DFT results

With r2SCAN+rVV10, we obtain for the (1 0 2) face of CoBr$_{2}$ [#62] (remark: may be polar) a surface energy of 0.28 J/m².
With DFT (r2SCAN), we obtain for the (0 0 1) face of InFeO$_{3}$ [#33] (remark: may be polar) a surface energy of 1.21 J/m².
With DFT (r2SCAN), we obtain for the (1 1 -2) face of LaRb$_{3}$F$_{6}$ [#14] a surface energy of 0.28 J/m².
With DFT (r2SCAN), we obtain for the (2-1-13) face of Zr$_{3}$O [#148] a surface energy of 1.76 J/m².
With r2SCAN+rVV10, we obtain for the (2 1 1) face of CdSrCs$_{2}$I$_{6}$ [#87] a surface energy of 0.24 J/m².
With DFT (r2SCAN), we obtain for the (01-12) surface of Mn2Co3 [R-3m] a surface energy of 2.07 J/m².
Calculations on the (01-12) face of AlMn$_{3}$Ta$_{2}$ [#166] with DFT (r2SCAN) yield a surface energy of 2.56 J/m².
With DFT (r2SCAN), we obtain for the (10-17) face of Tc$_{4}$Sr$_{3}$O$_{12}$ [#166] a surface energy of 1.29 J/m².